Calculated properties

| formula | case | functional | remark | Cl-Zn separation at the saddle point (bond formed in the reaction) [angstrom] | Si-F separation at the saddle point (bond formed in the reaction) [angstrom] | Si-Cl separation at the saddle point (bond broken in the reaction) [angstrom] | F-Zn distance at the transition state, a bond that the reaction breaks, shorter of two [angstrom] | F-Zn interatomic distance at the saddle point, longer of two bonds the reaction breaks [angstrom] | lower bound on the imaginary-mode wavenumber of the transition state [cm^-1] |
|---|---|---|---|---|---|---|---|---|---|
| fluorinated wurtzite ZnO(10-10), with 11.9 F per nm² | ligand transfer F* + SiHCl(CH3)2 → Cl* + SiHF(CH3)2, which hands Cl to a top Zn atom (originally bonded to 4 F and 1 O), 1.34 nm² cell | r²SCAN+rVV10 | the surface is metastable, as it has a lower form | 2.35 | 1.91 | 2.47 | 2.06 | 2.18 | 146 |